Computed values

Within anisotropic Eliashberg theory in PBEsol, Bi4Ba3O12 (Im-3, #204) is found to have an anisotropic Eliashberg Tc of 1.9 K. CaCeN2 (I41/amd) was studied in r²SCAN, where its modulus of elasticity in shear equals 68 GPa and its elastic modulus equals 173 GPa. Cd2ZnI6 (P-31m) (gap: G0W0, wavelength: 193, period: 100, width: 30, height: 150) was studied in Meep, on r2SCAN with the gap of G0W0 from r2SCAN, where its wire-grid PER at 193 nm equals 25.2 dB and its transmission of the wire grid at 193 nm equals 31 %. Within HSEsol, NiFeZr2Sb2 (I-42d, #122) is found to have a density of 8.22 g/cm^3 and an E_hull (compound itself excluded from the hull) of 67 meV atom⁻¹. Within r2SCAN+rVV10, Be3SiAs2Po2 (P-4m2, #115) is found to have a modulus of elasticity in shear of 47 GPa and an elastic modulus of 114 GPa. Sc3LiAs2TeS (P21/m, #11) was studied in r²SCAN, where its computed bandgap equals 0.00 eV. Within r2SCAN+rVV10, Si2AsP (R3m) is found to have a formation energy from the elements of -0.12 eV per atom. NiCs2O3 (Cmcm, #63) was studied in r2SCAN+U, where its formation energy from the elements equals -1.14 eV per atom. YCsO2 (R-3m, #166) was studied in r2SCAN+rVV10, where its formation energy from the elements equals -2.97 eV per atom. Al2C3N6 (R-3c, #167) was studied in r²SCAN, where its largest eigenvalue of κ_lat (r2SCAN, phonon BTE, T = 300 K) equals 18.84 W m-1 K-1 and its ratio of lattice thermal conductivity to coefficient of linear thermal expansion at 300 K (r2SCAN) equals 2.68 MW/m. a (0001)-oriented Os5Zr4Sc surface (R-3m, #166) was studied in r²SCAN, where its surface energy γ equals 2.85 J/m2. LaRuRhB2 (F222) was studied in r²SCAN, where its formation energy from the elements equals -0.72 eV per atom.